First-principles data

## BaNi4O8 (R-3m)
r²SCAN+U results
theoretical specific capacity for lithium insertion: 104 mAh/g
V_avg for Li intercalation: 2.83 V

## GdCu6O8I (Fm-3m)
r2SCAN results
theoretical specific capacity for lithium insertion: 33 mAh/g
V_avg for Li intercalation: 2.64 V

## FeCrVO7 (P-1)
r²SCAN+U results
theoretical specific capacity for lithium insertion: 97 mAh/g
V_avg for Li intercalation: 3.29 V

## KGe2V3O9 (Cmcm)
r²SCAN+U results
theoretical specific capacity for lithium insertion: 55 mAh/g
V_avg for Li intercalation: 0.74 V
largest strain induced by full lithium uptake: 3.5 %

## MgNiCo3O8 (R3m), element: Li
derived from the filling of voids (a learned potential's choice of filling) results
theoretical specific capacity for lithium insertion: 68 mAh/g

## orthorhombic chromium vanadate
r²SCAN+U results
theoretical specific capacity for lithium insertion: 154 mAh/g
V_avg for Li intercalation: 2.26 V
largest strain induced by full lithium uptake: 3.2 %

## AgCuO2 (C2/m), element: Li
derived from the filling of voids (a learned potential's choice of filling) results
theoretical specific capacity for lithium insertion: 127 mAh/g

## YBiCr2O8 (F222)
r²SCAN+U results
theoretical specific capacity for lithium insertion: 50 mAh/g
V_avg for Li intercalation: 2.67 V